Simulation summary

At the r²SCAN level, Ga5NP4 [I-4] (on the lattice of Al5NP4) shows a calculated energy gap of 1.91 eV.

According to PBEsol+DMFT, Mo5NbRh2 [P-4m2] has a calculated energy gap of 0.00 eV.